Simulation summary

DFT (PBEsol) gives the (10-10) surface plane of Ti2TaRu6Al3 (P-3m1, No. 164) (thickness t = 7.4 Å) a surface energy of 3.0 J/m2.
r2SCAN meta-GGA gives Au2Cu3InSn6 (Cm, No. 8) a density of states within about 0.4 eV of the Fermi level of 0.340 states/eV per atom.
HSE06 hybrid DFT gives the (010) surface of Rb4Au2O (C2/m) (8.7 Å film) a theoretical band gap of 1.9 eV.
DFT (PBEsol) gives a neutral niobium antisite on the iron site in NbFe2Pd (P4/mmm, No. 123) (32 atoms per supercell, pure elements as reference) a formation energy of 0.9 eV.
PET-OMat-S (machine-learned potential) gives a substitutional palladium impurity at the cobalt site in B2 CoGa (1/16 substitution) a substitution energy of -0.2 eV.
DFT-LDA gives CoAsO4 (Imma) (remark: doubtful) a hole mass (harmonic mean over directions) of 4.004 m_e.
r²SCAN+D3(BJ) predicts that a neutral silver antisite on the aluminum site (site 4 of 4) in AgCuAl4 (P3m1, No. 156) (supercell size: 24 atoms) has a density of states within about 0.4 eV of the Fermi level of 0.304 states/eV per atom.
DFT-LDA gives the (10-10) surface of hcp Ba (P63/mmc) (7.5 Å film) a work function of 2.7 eV. Experiment gives Ba (Im-3m) a work function of 2.5 eV (value at 0 K).
N12 gives a substitutional nickel impurity at the cobalt site (site 2 of 4) in Mn3Co7Pt2 (Pm, No. 6) (1/14 substitution) (remark: doubtful: it includes the strain energy of another functional's geometry) a substitution energy of -0.1 eV.
r²SCAN+rVV10 predicts that the (11-20) surface plane of MgPbSe2 (R3m, No. 160) (thickness t = 8.0 Å) has a theoretical band gap of 2.0 eV.
DFT-LDA predicts that the (10-10) surface plane of Au (Fm-3m, No. 225) (thickness t = 11.1 Å) (remark: doubtful) has a density of states within about 0.2 eV of the Fermi level of 0.292 states/eV per atom.
DFT (PBEsol) gives the (010) surface plane of CsGaCl3 (P-1, No. 2) (thickness t = 19.9 Å) a theoretical band gap of 3.8 eV.
DFT (PBEsol) gives the (110) surface plane of SrSn4 (Cmcm, No. 63) (thickness t = 18.3 Å) a surface energy of 0.6 J/m2.
HSE06 hybrid DFT predicts that the (110) surface plane of Sc4CoNi3 (P4/mmm, No. 123) (thickness t = 4.4 Å) has a theoretical band gap of 0.0 eV.
vdW-DF-cx gives the (110) surface plane of V4Mo5 (I4/mmm, No. 139) (thickness t = 12.9 Å) (remark: doubtful: it includes the strain energy of another functional's geometry) a surface energy of 3.2 J/m2.
HSE06 hybrid DFT gives the (110) surface plane of ordered Hf0.8Zr0.2Co (P4/mmm, No. 123) (thickness t = 4.4 Å) a theoretical band gap of 0.0 eV.